Calculated properties

Calculations on the Al PKA in AlN (space group P63mc, hexagonal) (wurtzite (B4), 4-fold coordinated by N, 192-atom box at 0 K, initial momentum tilted about 3° from [000-1] and 69° from the bond vector toward a neighbor, with the N atom 3.1 Å ahead lying 0.2 Å off the recoil axis, one simulation with 106 eV transferred to the struck atom) with RPBE on r2SCAN geometries (remark: not checked against measurements) yield a potential energy over the perfect crystal's (at the trajectory's highest frame) of 68.73 eV.
Calculations on the Hf PKA in HfO2 (m-phase baddeleyite, axes a < b < c, monoclinic angle 99°, bound to 7 O, 192-atom cell, 0 K, struck atom sent about 3° off [010], 38° away from pointing at a bonded neighbour, impact parameter 1.3 Å relative to the O atom 1.6 Å in front, one simulation at a recoil energy of 42.8 eV) with HSE06 on r2SCAN geometries (remark: not checked against measurements) yield a potential energy over the perfect crystal's (at the trajectory's highest frame) of 29.54 eV.
Calculations on the N PKA in Si3N4 (β-Si3N4-type, C3-axis site, 3 Si neighbours, 182-atom cell, 0 K, knock-on launched along four-index [-0.96 1 -0.04 0.97], 15° off the nearest bond, miss distance 0.5 Å to the Si atom 1.7 Å ahead, single run at 42.8 eV recoil energy) with HSE06 on r2SCAN geometries (remark: not checked against measurements) yield a potential energy over the perfect crystal's (at the trajectory's highest frame) of 34.59 eV.
With HSE06 on r2SCAN geometries, we obtain for the Te PKA in Sb2Te3 (tetradymite structure, primary knock-on with 3 Sb bonds, 140 atoms at 0 K, r2SCAN+rVV10 cell, initial momentum along [-1 0.34 0.66 -0.45], 100° from the nearest bonded neighbour, 1.7 Å impact parameter on the Te atom 3.5 Å ahead, recoil energy 17.2 eV, single run) (remark: not checked against measurements) a potential energy over the perfect crystal's (at the trajectory's highest frame) of 12.00 eV.
Calculations on the O PKA in ZnGaInO4 (Ga/Zn-ordered layered cell with b shortest and c longest, coordinated by 3 In and 1 Zn, 182-atom cell, 0 K, kick tilted about 3° from [100], 60° off the closest bond direction, missing the In atom 3.9 Å downrange by 0.9 Å, one MD trajectory at 14.3 eV recoil energy) with r2SCAN molecular dynamics (remark: may depend on the k-points and the cell's size) yield a potential energy over the perfect crystal's (at 311.75 fs) of 8.76 eV.
Calculations on the N PKA in BN (hexagonal BN structure, bonded to 3 B, 192-atom cell at 0 K, at r2SCAN+rVV10's lattice, kicked about 3° off [-1010], 3° from pointing at a bonded neighbour, on a line that passes 0.1 Å from the B atom 1.4 Å ahead, one trajectory after a recoil of 88.7 eV) with r2SCAN molecular dynamics yield a potential energy over the perfect crystal's (at 25.74 fs) of 51.74 eV, a potential energy over the perfect crystal's (at 38.83 fs) of 59.58 eV, a potential energy over the perfect crystal's (at 58.23 fs) of 53.04 eV, a potential energy over the perfect crystal's (at 86.62 fs) of 42.24 eV, a potential energy over the perfect crystal's (at 129.82 fs) of 37.45 eV and a potential energy over the perfect crystal's (at 194.93 fs) of 28.86 eV.
Calculations on the Sb PKA in GaSb (space group F-43m, cubic) (13.1 eV transferred to an atom coordinated to 4 Ga, single event, 144 atoms per cell, 0 K, initial momentum along [0.75 0.4 1], 54° off the direction to a bonded atom, Sb lying 4.1 Å downrange at a lateral offset of 1.4 Å) with r2SCAN molecular dynamics yield a potential energy over the perfect crystal's (at 76.83 fs) of 8.35 eV, a potential energy over the perfect crystal's (at 114.31 fs) of 8.72 eV, a potential energy over the perfect crystal's (at 172.57 fs) of 10.10 eV, a potential energy over the perfect crystal's (at 255.07 fs) of 11.20 eV, a potential energy over the perfect crystal's (at 386.69 fs) of 10.26 eV and a potential energy over the perfect crystal's (at 574.19 fs) of 9.01 eV.